{"formula": "amorphous Hf32Si5.7O36.1N26.2", "xc": "r²SCAN+rVV10", "remark": "a learned potential made the glass", "ε∞": 5.30, "total static dielectric constant": 21.3}
{"formula": "amorphous Si20.7Sr12.2Al7.7O48.2N11.3", "xc": "r²SCAN+rVV10", "remark": "a learned potential made the glass", "ε∞": 2.84, "total static dielectric constant": 8.78}
{"formula": "amorphous Ta18.6Zr9.9Ba2.5O68.9", "xc": "r²SCAN+rVV10", "remark": "a learned potential made the glass", "ε∞": 4.45, "total static dielectric constant": 21.0}
{"formula": "amorphous In35.8Hf3.5O60.7", "xc": "r²SCAN+rVV10", "remark": "a learned potential made the glass", "ε∞": 4.52, "total static dielectric constant": 18.5}
{"formula": "amorphous ZTO (Sn:Zn = 55:45)", "xc": "r²SCAN+rVV10", "remark": "a learned potential made the glass", "ε∞": 4.33, "total static dielectric constant": 15.1}
{"formula": "amorphous Si76B24 oxynitride with 62% N", "xc": "r²SCAN+rVV10", "remark": "a learned potential made the glass", "ε∞": 3.21, "total static dielectric constant": 6.12}
{"formula": "amorphous Si63B21Mg16 oxynitride with 22% N", "xc": "r²SCAN+rVV10", "remark": "a learned potential made the glass", "ε∞": 2.63, "total static dielectric constant": 5.61}
{"formula": "amorphous arsenic-selenium (48 at.% As and 52 at.% Se)", "xc": "r²SCAN+rVV10", "remark": "a learned potential made the glass", "ε∞": 9.04, "total static dielectric constant": 12.4}